{"formula": "loss of one I atom from adsorbed RuI3 to the Ru(0001) surface, leaving RuI2* and I*", "xc": "optB88-vdW//rev-vdW-DF2", "remark": "this method puts whole depositions too far uphill", "reaction energy for separately adsorbed reactants and products [eV]": -0.28}
{"formula": "Hf(NEt2)4 adsorbed on β-Si3N4(0001) with 6.0 NH2 and 6.0 NH per nm²", "case": "coverage 0.67 per nm², intact", "xc": "r2SCAN+rVV10", "Bader charge on the adsorbate (net, positive for electron loss) [e]": 0.00, "adsorption-induced vacuum level shift [eV]": 0.03}